{"compound": "a-Al2O3 (7.2 OH/nm²)", "system": "Nb atom (bonded to 5 Cl, and to O of the surface) of intact adsorbed NbCl5, areal coverage of 0.90 per square nanometer", "method": "r2SCAN on r2SCAN+rVV10 geometries", "remark": "one small patch, and a learned potential made the glass; the surface is metastable, as it has a lower form", "Nb Bader charge (ground state) [e]": 2.47}
{"compound": "single Nb atom on freestanding pristine monolayer MoTe2 in the 1H phase", "system": "at its adsorption site", "method": "r2SCAN+rVV10", "net Bader charge of Nb [e]": 0.70, "Hirshfeld moment on Nb [Bohr magnetons]": 2.94, "net spin moment [Bohr magnetons]": 5, "shortest Nb-Te distance [angstrom]": 2.69, "shortest Nb-Mo distance [angstrom]": 3.22}
{"compound": "Nb on free-standing 1L h-BN with a V_B whose 3 under-coordinated rim atoms are replaced by O", "system": "at its adsorption site", "method": "r2SCAN+rVV10", "net Bader charge of Nb [e]": 0.17, "Hirshfeld moment on Nb [Bohr magnetons]": 4.41, "net spin moment [Bohr magnetons]": 5, "shortest Nb-O distance [angstrom]": 2.28}
{"compound": "Nb/1H-MoSe2 free-standing monolayer with one Se2 double vacancy, both Se atoms of a column removed (one Nb atom)", "system": "at its adsorption site", "method": "r2SCAN+rVV10", "net Bader charge of Nb [e]": 0.79, "Hirshfeld moment on Nb [Bohr magnetons]": 0.01, "net spin moment [Bohr magnetons]": 1, "shortest Nb-Mo distance [angstrom]": 2.50, "shortest Nb-Se distance [angstrom]": 2.89}
{"compound": "Nb single atom + 2 V_S2 (adjacent columns) in free-standing 1H-WS2 monolayer", "system": "at its adsorption site", "method": "r2SCAN+rVV10", "net Bader charge of Nb [e]": 0.87, "Hirshfeld moment on Nb [Bohr magnetons]": 0.02, "net spin moment [Bohr magnetons]": 1, "shortest Nb-W distance [angstrom]": 2.54, "shortest Nb-S distance [angstrom]": 2.57}
{"compound": "amorphous SiO2 with 4.1 OH per nm²", "system": "Nb atom (bonded to 5 Cl, and to O of the surface) of intact adsorbed NbCl5, coverage 0.69 per nm²", "method": "r2SCAN on r2SCAN+rVV10 geometries", "remark": "one small patch, and a learned potential made the glass; the surface is metastable, as it has a lower form", "Nb Bader charge (ground state) [e]": 2.46, "Bader charge on Nb in the core-hole state, including the charge of the hole [e]": 2.21, "Bader electron gain ΔN of the adsorbate in response to core ionization (overestimates the transferred charge)": 0.13}
{"compound": "one Nb atom on free-standing monolayer 1H-MoS2 with two neighbouring S vacancies in the upper face", "system": "where it lands from above", "method": "r2SCAN+rVV10", "net Bader charge of Nb [e]": 0.97, "Hirshfeld moment on Nb [Bohr magnetons]": 0.20, "net spin moment [Bohr magnetons]": 1, "shortest Nb-Mo distance [angstrom]": 2.49, "shortest Nb-S distance [angstrom]": 2.56}
{"compound": "iridium (Ir)", "space_group": "Fm-3m", "system": "Nb_Ir at the unstable stacking fault along the 1/6[11-2] slip path on (111)", "method": "r2SCAN", "Q_Bader(Nb), site nearest the fault plane [e]": 1.62, "dNN(Nb), site closest to fault plane [angstrom]": 2.672, "QTAIM charge of Nb at a site remote from the fault [e]": 1.63, "shortest interatomic distance to Nb at a site far from the fault [angstrom]": 2.713, "relaxation volume far from the fault [Å3]": 2.8}
{"compound": "Nb single atom on freestanding graphene with a one-hexagon pore whose 6 edge atoms are singly passivated by H", "system": "at its adsorption site", "method": "r2SCAN+rVV10", "net Bader charge of Nb [e]": 0.88, "Hirshfeld moment on Nb [Bohr magnetons]": 2.78, "net spin moment [Bohr magnetons]": 3, "shortest Nb-C distance [angstrom]": 2.28}
{"compound": "Nb on Ta's site in amorphous Ru50Ta50", "system": "mean over sites", "method": "r2SCAN", "remark": "a learned potential made the glass", "net Bader charge of Nb [e]": 0.95, "atoms-in-molecules (AIM) volume of Nb [Å3]": 14.2, "magnetic moment of the niobium atom, m(Nb) [Bohr magnetons]": 0.0, "minimum interatomic distance to Nb [angstrom]": 2.60}
{"compound": "H/Si(100)-(2×1) (1 ML, one H per dimer atom)", "system": "Nb atom (bonded to H and 5 Cl) of intact adsorbed NbCl5, areal coverage of 0.85 per square nanometer", "method": "r2SCAN on r2SCAN+rVV10 geometries", "remark": "less sure, as electrons probably drifted into a level that the hole pulls down", "Bader charge on Nb in the core-hole state, including the charge of the hole [e]": 2.06, "Bader electron gain ΔN of the adsorbate in response to core ionization (overestimates the transferred charge)": 0.37}
{"compound": "Nb/1H-TaS2 monolayer with one upper-face S monovacancy (one Nb atom, no substrate)", "system": "as adsorbed, bottom-side approach", "method": "rev-vdW-DF2", "net Bader charge of Nb [e]": 1.13, "Hirshfeld moment on Nb [Bohr magnetons]": 0.00, "net spin moment [Bohr magnetons]": 0, "shortest Nb-S distance [angstrom]": 2.30, "shortest Nb-Ta distance [angstrom]": 2.88}
{"compound": "gaseous niobium pentafluoride (NbF5)", "system": "Nb atom (bonded to 5 F), one molecule in free space", "method": "r2SCAN on r2SCAN+rVV10 geometries", "Nb Bader charge (ground state) [e]": 3.04, "Bader charge on Nb in the core-hole state, including the charge of the hole [e]": 3.00}
{"compound": "substitutional niobium on an tantalum site in a-Ta36Si14N50", "system": "averaged over sites", "method": "r2SCAN", "remark": "a learned potential made the glass", "net Bader charge of Nb [e]": 1.66, "atoms-in-molecules (AIM) volume of Nb [Å3]": 11.8, "magnetic moment of the niobium atom, m(Nb) [Bohr magnetons]": 0.0, "minimum interatomic distance to Nb [angstrom]": 2.08}
{"compound": "molybdenum (Mo)", "space_group": "Im-3m", "system": "Nb_Mo at the (112) CTB", "method": "r2SCAN", "Q_Bader(Nb), site nearest the fault plane [e]": 0.69, "dNN(Nb), site closest to fault plane [angstrom]": 2.755, "QTAIM charge of Nb at a site remote from the fault [e]": 0.69, "shortest interatomic distance to Nb at a site far from the fault [angstrom]": 2.748, "relaxation volume far from the fault [Å3]": 2.0}
{"compound": "substitutional niobium on an titanium site in a-TiN", "system": "averaged over sites", "method": "r2SCAN", "remark": "a learned potential made the glass", "net Bader charge of Nb [e]": 1.67, "atoms-in-molecules (AIM) volume of Nb [Å3]": 13.3, "magnetic moment of the niobium atom, m(Nb) [Bohr magnetons]": 0.0, "minimum interatomic distance to Nb [angstrom]": 2.06}